Calculated properties

PBEsol run on As3 Be4 Cs1 (#123) finished: formation enthalpy = -0.3 eV/atom
BEEF-vdW run on Nb1 P1 Se1 (#71) finished: formation enthalpy = -0.7 eV/atom
AM05 run on ordered Al2Se0.5S2.5 (#1) finished: formation enthalpy = -0.9 eV/atom
MACE-MPA-0 (machine-learned potential) run on Sn2Zn2Se3Te (C2) (remark: doubtful: it relaxed to a cell whose proportions differ from the given one's by over 8%) finished: formation enthalpy = -0.4 eV/atom
r2SCAN run on Pd1 Ru1 Zr4 (#123) finished: formation enthalpy = -0.5 eV/atom
r2SCAN run on Cu3 In2 Te2 (#166) finished: formation enthalpy = 0.0 eV/atom
r²SCAN+rVV10 run on Ge2 S2 Se4 Te1 (#5) finished: formation enthalpy = -0.1 eV/atom
mBEEF run on ordered SrSn2Sb0.5As1.5 (#8) finished: formation enthalpy = -0.5 eV/atom
LDA run on ordered Zn0.5Hg0.5Te0.5Se0.5 (#8) finished: formation enthalpy = -0.3 eV/atom
optPBE-vdW run on MoIrGeSi (Cmmm) finished: formation enthalpy = -0.1 eV/atom
r2SCAN run on Ga1 Pr1 Se2 (#6) finished: formation enthalpy = -1.6 eV/atom
r2SCAN run on Al3 Ga4 N3 Sb4 (#160) finished: formation enthalpy = 0.0 eV/atom
PBEsol run on In1 Pd1 Sn1 (#46) finished: formation enthalpy = -0.4 eV/atom
r2SCAN run on Mo1 P1 V1 (#189) finished: formation enthalpy = -0.6 eV/atom
r2SCAN run on K2Na2TiTe4 (C222) finished: formation enthalpy = -1.1 eV/atom
PET-OMat-S (machine-learned potential) run on Cu1 Mo2 Ti2 (#139) finished: formation enthalpy = -0.1 eV/atom
SCAN+rVV10 run on Ga1 Mg1 Zn1 (#107) finished: formation enthalpy = -0.1 eV/atom
PBEsol run on Ta1 W2 (#67) finished: formation enthalpy = 0.0 eV/atom
PBEsol run on Ba1 Br1 I1 O4 (#41) finished: formation enthalpy = -1.0 eV/atom
SOGGA11 run on Ta2C (P-31m) finished: formation enthalpy = -0.8 eV/atom; vs expt.: Ta2C (P-3m1): formation enthalpy = -51 kcal/mol (298 K)
r²SCAN+D3(BJ) run on Ac1 K2 La1 Te4 (#10) finished: formation enthalpy = -1.8 eV/atom
BEEF-vdW run on Mo3 S7 Se1 Sn1 (#156) finished: formation enthalpy = -0.6 eV/atom
MACE-MPA-0 (machine-learned potential) run on Au3 Zr2 (#129) finished: formation enthalpy = -0.5 eV/atom
PBEsol run on ZnInAlTe4 (I-4) finished: formation enthalpy = -0.4 eV/atom